Computed values

| crystal | symmetry | functional | average Co-site bond length (11 nearest neighbors) [angstrom] |
|---|---|---|---|
| CoGe2 (cobalt digermanide) | C2/m, monoclinic | PBEsol | 2.637 |